Calculated properties

transition-state theory on rev-vdW-DF2//r2SCAN+rVV10 predicts that the reaction HfCp(OMe)3 → C8H13HfO3* + H* (by C-H scission; HfCp(OMe)3 = (cyclopentadienyl)trimethoxohafnium) at a full inhibitor layer of aniline (bound by aniline → C6H6N* + ½ H2; 2.7 per nm²) on bare W(110) slab (1.48 nm² supercell, gas pressure 10 Pa) (remark: not checked against measurements; assumes that the H is carried off; with estimated vibrations) has a lg(r_net / s⁻¹) per site, competing pathways excluded, T = 150 °C of -10.5, a lg(r_net / s⁻¹) per site, competing pathways excluded, T = 250 °C of -10.0 and a lg(r_net / s⁻¹) per site, competing pathways excluded, T = 350 °C of -9.5.
transition-state theory on rev-vdW-DF2//r2SCAN+rVV10 predicts that the reaction O-H* + HfCp(NMe2)3 → O-Hf(C5H5)(NMe2)2* + HNMe2 (HfCp(NMe2)3 = (cyclopentadienyl)tris(dimethylamido)hafnium) at a full inhibitor layer of octylphosphonic acid (bound by OctPO3H2 + OH* → PC8H17O3* + H* + H2O; 5.0 per nm²) on amorphous HfO2 with 6.7 OH/nm² (1.19 nm² supercell, gas pressure 10 Pa) (remark: not checked against measurements; a structure isn't fully relaxed; from a constrained structure, not a true saddle; one patch of a glass that a learned potential made; the final products' energy is unknown; the reference layer relaxed to a lower form; with estimated vibrations) has a lg(r_net / s⁻¹) per site, competing pathways excluded, T = 150 °C of -221.0, a lg(r_net / s⁻¹) per site, competing pathways excluded, T = 250 °C of -180.2 and a lg(r_net / s⁻¹) per site, competing pathways excluded, T = 350 °C of -152.4.
transition-state theory on optB88-vdW//r2SCAN+rVV10 predicts that the reaction C11H19O2* + H2 → Hthd + H* at a full inhibitor layer of 2,2,6,6-tetramethyl-3,5-heptanedione (enol) (bound by Hthd → C11H19O2* + ½ H2; 1.9 per nm²) on bare Ru(0001) slab (1.57 nm² supercell, gas pressure 10 Pa) (remark: r2SCAN+rVV10 missed its lab check on layers' densities and losses; a barrierless path may exist; the loss may only thin the layer) has a lg(r_net / s⁻¹) per site, competing pathways excluded, T = 150 °C of -1.2, a lg(r_net / s⁻¹) per site, competing pathways excluded, T = 250 °C of -0.6, a lg(r_net / s⁻¹) per site, competing pathways excluded, T = 350 °C of -0.2 and a lg(r_net / s⁻¹) per site, competing pathways excluded, T = 450 °C of 0.0.
transition-state theory on optB88-vdW//r2SCAN+rVV10 predicts that the reaction O-H* + Ru(tmm)(CO)3 → O-Ru(CO)3(tmm·H)* (Ru(tmm)(CO)3 = tricarbonyl(trimethylenemethane)ruthenium) at a full inhibitor layer of phenol (bound by phenol + OH* → C6H5O* + H2O; 4.1 per nm²), less one molecule per cell, on amorphous SiO2 with 4.1 OH/nm² (1.45 nm² supercell, gas pressure 10 Pa) (remark: not checked against measurements; from a constrained structure, not a true saddle; one patch of a glass that a learned potential made; the product can fall back, so it assumes a further step that takes 1 s; the slab has a lower form; with estimated vibrations) has a lg(r_net / s⁻¹) per site, competing pathways excluded, T = 150 °C of -27.9, a lg(r_net / s⁻¹) per site, competing pathways excluded, T = 250 °C of -25.3 and a lg(r_net / s⁻¹) per site, competing pathways excluded, T = 350 °C of -23.5.
transition-state theory on rev-vdW-DF2//r2SCAN+rVV10 gives the reaction F* + MoO2Cl2 → MoO2FCl2* (bound by one of its O in the place of that F) on TiN(111) with F adsorbed at full coverage in the would-be N positions of the next layer (0.93 nm² supercell, gas pressure 10 Pa) (remark: this method missed its lab check on sticking probabilities; a higher saddle may lie on the way; includes a rearrangement of the surface; other bonds change too; the product can fall back, so it assumes a further step that takes 1 s; the saddle may be that of another motion) a lg(r_net / s⁻¹) per site, competing pathways excluded, T = 150 °C of -2.3, a lg(r_net / s⁻¹) per site, competing pathways excluded, T = 250 °C of -4.4, a lg(r_net / s⁻¹) per site, competing pathways excluded, T = 350 °C of -5.8 and a lg(r_net / s⁻¹) per site, competing pathways excluded, T = 450 °C of -6.7.
transition-state theory on r2SCAN+rVV10 gives the reaction Ru(EtCp)(dmpd) → C14H19Ru* + H* (by C-H scission; Ru(EtCp)(dmpd) = (2,4-dimethylpentadienyl)(ethylcyclopentadienyl)ruthenium) at a full inhibitor layer of 3-hexyne (bound by hexyne → C6H9* + ½ H2; 2.7 per nm²) on bare Cu(111) (1.48 nm² cell, gas at 10 Pa) (remark: not checked against measurements; a product has no bond to the surface, and might desorb; an unconfirmed saddle; assumes that the H is carried off; the inhibitors move aside, over an unknown barrier; with estimated vibrations) a lg(r_net / s⁻¹) per site, competing pathways excluded, T = 150 °C of -13.9, a lg(r_net / s⁻¹) per site, competing pathways excluded, T = 250 °C of -11.4 and a lg(r_net / s⁻¹) per site, competing pathways excluded, T = 350 °C of -9.7.